DFT results

With PBE, we obtain for a sheet of ZrSe2 (+6% uniaxial strain in its plane, at right angles to a shortest lattice vector) an electron affinity χ of 5.1 eV.
Calculations on a sheet of InSe (+2.4% biaxial strain in its plane) with vdW-DF-C09 yield an electron affinity χ of 4.6 eV.
Calculations on a sheet of W3S4Se2 (-1.5% uniaxial strain along a shortest lattice vector) with PBEsol (remark: doubtful) yield an electron affinity χ of 3.4 eV.
With PBEsol, we obtain for a sheet of Bi1 Br4 Li1 (isotropic in-plane strain of +1%) an electron affinity χ of 4.6 eV.
Calculations on a sheet of MoSSe with PBE (remark: doubtful) yield an electron affinity χ of 3.7 eV.
Calculations on a sheet of Sb2 Te3 with HSE06@PBE yield an electron affinity χ of 4.0 eV.
With r2SCAN, we obtain for a sheet of PtSSe an electron affinity χ of 4.5 eV.
Calculations on a sheet of Ga2 Ge2 S5 (constrained to the Sc2Ge2S5 lattice) with PBE yield an electron affinity χ of 5.4 eV.